First-principles data

According to r²SCAN+rVV10, Cs2PdTeS [Imm2] has an average QTAIM charge of Cs of 0.75 e, an average QTAIM charge of Pd of -0.01 e, an average QTAIM charge of Te of -0.56 e and an average QTAIM charge of S of -0.93 e.
According to r²SCAN+rVV10, SrAt3 [P21/m] has an average QTAIM charge of Sr of 1.51 e and an average QTAIM charge of At of -0.50 e.
At the DFT-r2SCAN level, AgCa [Cmcm] shows an average QTAIM charge of Ca of 1.35 e and an average QTAIM charge of Ag of -1.35 e.
According to r²SCAN+rVV10, CuRbSe4 [P212121] has an average QTAIM charge of Rb of 0.81 e, an average QTAIM charge of Cu of 0.39 e and an average QTAIM charge of Se of -0.30 e.
According to r²SCAN+rVV10, Al2Ba5Se8 [Cmce] has an average QTAIM charge of Ba of 1.46 e, an average QTAIM charge of Al of 2.22 e and an average QTAIM charge of Se of -1.47 e.
At the DFT-r2SCAN level, GeRu2Zn [Fm-3m] shows an average QTAIM charge of Ru of -0.39 e, an average QTAIM charge of Zn of 0.47 e and an average QTAIM charge of Ge of 0.32 e.
At the DFT-r2SCAN level, Rb3RhO3 [Cmcm] shows an average QTAIM charge of Rb of 0.82 e, an average QTAIM charge of Rh of 0.84 e and an average QTAIM charge of O of -1.10 e.
At the r²SCAN+rVV10 level, C10H14 [P21/c] shows an average QTAIM charge of C of -0.05 e and an average QTAIM charge of H of 0.04 e.